Calculated properties

Q: What does PBEsol give for cobalt indium germanide (Co3In2Ge) (Cmmm, #65)?
A: The lowest zone-centre optic mode frequency (negative when imaginary) is 77.58 cm-1.

Q: What does PET-MAD-S 1.6+D3(BJ) (machine-learned potential) give for Rb4AlGa3Si2Ge2 (Imm2, #44)?
A: The lowest zone-centre optic mode frequency (negative when imaginary) is 49.06 cm-1.

Q: What does r²SCAN+D3(BJ) give for Ba2LaSbO6 (Fm-3m, #225)?
A: The lowest zone-centre optic mode frequency (negative when imaginary) is -113.1 cm-1, the average high-frequency dielectric constant is 3.997, the long-wavelength index of refraction (isotropic average) is 1.999 and the birefringence n∥ − n⊥ relative to the optic axis is 0.000.

Q: What does r²SCAN give for intermetallic Hf2TaSn (Cmcm, #63)?
A: The lowest zone-centre optic mode frequency (negative when imaginary) is 70.81 cm-1.

Q: What does HSE06 give for yttrium gallium aluminum nitride (YGaAl2N4) (Pmm2, #25) (+3.6% [010] uniaxial strain, lateral dimensions fixed)?
A: The lowest zone-centre optic mode frequency (negative when imaginary) is 132.5 cm-1.

Task: estimate the r²SCAN result for InGa4P3Sb2 (R3m, #160) (+3% biaxial strain parallel to (0001)).
Answer: lowest zone-centre optic mode frequency (negative when imaginary) 39.92 cm-1

Q: What does PET-OMat-S (machine-learned potential) give for strontium silver phosphide (Sr2AgP) (R-3m, #166)?
A: The lowest zone-centre optic mode frequency (negative when imaginary) is 60.28 cm-1, the orientation-averaged phonon thermal conductivity at room temperature is 0.788 W/m·K, the κL (⊥ c, 300 K) is 0.856 W/m·K, the c-axis κ_lat at room temperature is 0.652 W/m·K and the Tr(κL)/3 at room temperature with zero isotopic mass variance is 0.789 W/m·K.

Task: estimate the SevenNet-l3i5 (machine-learned potential) result for titanium aluminum antimonide (Ti6AlSb2) (P-62m, #189) (remark: doubtful: it relaxed to a cell whose proportions differ from the given one's by over 8%).
Answer: lowest zone-centre optic mode frequency (negative when imaginary) 73.16 cm-1

Task: estimate the PET-MAD-S 1.6 (machine-learned potential) result for tungsten monosulfide (I41md, #109) (at the lattice parameters of NbS).
Answer: lowest zone-centre optic mode frequency (negative when imaginary) -76.53 cm-1

Task: estimate the r²SCAN result for YCd2PO6 (R-3, #148).
Answer: lowest zone-centre optic mode frequency (negative when imaginary) 71.39 cm-1

Q: What does SG4 give for francium cadmium chloride (FrCdCl3) (Pm-3m, #221) (+0.75% shear, axes [110] and [001])?
A: The lowest zone-centre optic mode frequency (negative when imaginary) is 44.50 cm-1, the average high-frequency dielectric constant is 3.640 and the long-wavelength index of refraction (isotropic average) is 1.908.

Task: estimate the rVV10 result for ZrTaSe2Te2 (P3m1, #156).
Answer: lowest zone-centre optic mode frequency (negative when imaginary) 23.49 cm-1

Task: estimate the r²SCAN result for intermetallic VAg (P4/nmm, #129) (at a pressure of 16 GPa).
Answer: lowest zone-centre optic mode frequency (negative when imaginary) 154.6 cm-1

Task: estimate the PBEsol result for lithium rhodium lead silicide (Li4Rh4PbSi3) (I4mm, #107).
Answer: lowest zone-centre optic mode frequency (negative when imaginary) 71.42 cm-1

Q: What does LDA give for lead diselenide (I4/mcm, #140) (at a pressure of 1 GPa)?
A: The lowest zone-centre optic mode frequency (negative when imaginary) is -50.48 cm-1.

Task: estimate the PET-OMat-S+D3(BJ) (machine-learned potential) result for barium silver arsenide (Ba2AgAs) (R-3m, #166).
Answer: lowest zone-centre optic mode frequency (negative when imaginary) 58.32 cm-1, orientation-averaged phonon thermal conductivity at room temperature 1.102 W/m·K, κL (⊥ c, 300 K) 1.168 W/m·K, c-axis κ_lat at room temperature 0.970 W/m·K and Tr(κL)/3 at room temperature with zero isotopic mass variance 1.104 W/m·K